First-principles data

When the (100) surface of Pb3Sn2SeTe4 (space group Imm2) (8.9 Å film) is calculated with HSE06, the ionization potential (IP) is 4.68 eV. We ran r2SCAN+SOC on germanium substituting for arsenic (GeAs) (3-fold site) in As4Ba2In2Sr (space group P-1) (1/16 substitution) (remark: doubtful: it includes the strain energy of another functional's geometry) and found that its ΔE_sub is 1.28 eV. We ran r2SCAN+SOC on the (10-10) surface of Nb2ZnAl3 (space group P63/mmc) (8.9 Å film) and found that its E_surf is 2.02 J/m². When the (010) surface of TiIrGe (space group Pnma) (3.9 Å film) is calculated with r2SCAN, the E_surf is 1.79 J/m². When nitrogen substituting for oxygen (NO) (5-fold site) in 6H-Ba3O9SrTa2 (1/18 substitution) is calculated with r2SCANh (remark: doubtful), the calculated widest gap in the density of states around E_F is 2.069 eV. When V substituting for Cr in Ti2CrCN2 (space group I4mm) (20% V) is calculated with OFR2 (remark: not the ground state; doubtful), the N(E) within ~0.4 eV of E_F is 0.311 states/eV per atom, the spin polarization around the Fermi energy is -12.67 %, the total magnetization of the cell is 7.171 Bohr magnetons and the largest atomic spin magnetic moment is 2.371 Bohr magnetons. We ran PBEsol on the CdHg4SSe4 (100) surface (space group I-4m2) (film 8.6 angstroms in thickness) and found that its ionization potential (IP) is 5.39 eV. We ran EV93 on the Ga2MnO8W (100) surface (space group Cmmm) (film 9.5 angstroms in thickness) and found that its largest atomic spin magnetic moment is 3.594 Bohr magnetons. We ran r2SCAN+SOC on the InLaRu (10-10) surface (space group P-62m) (film 19.3 angstroms in thickness) (remark: doubtful: it includes the strain energy of another functional's geometry) and found that its E_surf is 0.98 J/m². We ran r2SCAN on the neutral sodium vacancy (VNa) (site 1 of 2) in I6Na2SbTl (space group R3) (supercell of 30 atoms) (remark: doubtful: the moment doesn't fit the electron count, so bands are partly filled on this k-mesh) and found that its calculated widest gap in the density of states around E_F is 1.813 eV and its calculated gap between the highest occupied and lowest unoccupied levels is 0.000 eV. When zinc substituting for platinum (ZnPt) in Al4Pt3Rh (space group R3) (1/12 substitution) is calculated with MACE-MPA-0 (machine-learned potential), the ΔE_sub is 1.72 eV. When Rb2HgGeSe4 (space group I-4) is calculated with r2SCAN, the ΔE_f is -0.82 eV atom⁻¹. When the Fe2Si (11-20) surface (space group P-3m1) (film 7.8 angstroms in thickness) is calculated with HSE06, the net magnetic moment μ is 1.70 Bohr magnetons per atom. We ran PBEsol on a neutral Zn-on-Cu antisite in CaCu2Zn3 (space group P6/mmm) (36-atom cell, from the pure elements) and found that its energy of formation is -0.07 eV. When CLaNi2Sb (space group Cmcm) is calculated with HSE06, the volume per atom is 16.8 Å³ per atom. We ran HSE06 on magnesium substituting for calcium (MgCa) in Ag2BaCaZn2 (space group C2/m) (1/4 substitution) and found that its ΔE_sub is 0.34 eV.